| Compound | Case | Functional | Remark | log10 of the reactive uptake coefficient at 300 °C, excluding site blocking by the layer |
|---|---|---|---|---|
| the reaction Ru(C2H5)Cp(CO)2* → Ru(CH3CH)Cp(CO)2* + H* on Ru(0001) precovered with 5.0 C2H5 per nm² | 1.59 nm² cell | harmonic transition-state theory on optB88-vdW//rev-vdW-DF2 | the same calculation in rev-vdW-DF2 missed its lab check on clean surfaces' barriers; the layer rearranges into a higher form than its reference, and a lower one may exist; the search may have missed a lower arrangement of the layer; any barrier to entering the layer is left out; may be too fast, as any rise to the separated fragments isn't counted | -1.2 |